formula & case & functional & remark & result \\
\hline
S/Mo(211) with 6.2 S atoms nm⁻² adsorbed on the originally clean surface & 0.97 nm² supercell & r²SCAN+rVV10 & r2SCAN+rVV10's magnetism here may be an artefact & average Bader charge on added S atoms coordinated to 4 Mo -0.92 e; average S–Mo bond length of added S bonded to 4 Mo 2.485 Å \\
H-terminated Ge(100)-(2×1) (one H on each dimer atom) after adsorption of 18.8 O per nm² & 1.28 nm² supercell & r²SCAN+rVV10 & a rebuilt layer, which a real surface needn't reach & average Bader charge on added O atoms coordinated to 2 Ge -1.29 e; average O–Ge bond length of added O bonded to 2 Ge 1.757 Å \\
Br-covered ZrN(100) at a coverage of 7.2 Br atoms/nm², starting from the clean surface & 0.84 nm² supercell & r²SCAN+rVV10 & - & average Bader charge on added Br atoms coordinated to 2 Zr -0.61 e; average Br–Zr bond length of added Br bonded to 2 Zr 2.810 Å \\